Bi2Sb4SeTe8 (Cm), sheet, 2 layers
functional: HSE06+D3
calculated smallest direct gap: 0.834 eV